Computed values

## RuNiAl2(1 1 0) slab (P4/mmm, no. 123), 8.4 Å film
GGA-PBEsol results
surface energy: 2.18 J/m2

## CaZn2Sb2 (P-3m1), (11-20) surface, 8.8 Å film
MACE-MPA-0 (machine-learned potential) results
surface energy: 0.48 J/m2

## TiTaGe2Si2(1 1 0) slab (F222, no. 22), 4.2 Å film
GGA-PBEsol results
mean distance to the nearest neighbour: 2.555 Å
distance between the film's outermost nuclei: 3.044 Å
shortest distance between two atoms: 2.505 Å

## Fe2Co6PdPtNi6 (I-42m, no. 121)
PET-OMat-S (machine-learned potential) results
volume: 11.6 Å³/atom

## HfSTe, two-dimensional (2D) nanosheet
GGA-PBE results
work function: 4.65 eV

## PdIn2(0 1 0) slab (I4/mmm, no. 139), 9.1 Å film
DFT-LDA results
remark: doubtful: it includes the strain energy of another functional's geometry
surface energy: 0.91 J/m2

## B1 ZnO, V_O (q = 0) center, 32-atom cell, Zn-rich
PBE+D3(BJ) results
formation energy: 1.42 eV

## In2GaAlAs4 (R3m, no. 160), Ga_As (q = 0) center (next to 1 Al and 3 In), 32-atom cell
r²SCAN results
mean outward shift of the defect site's first shell of neighbours: 0.009 Å
largest shift of a host atom: 0.137 Å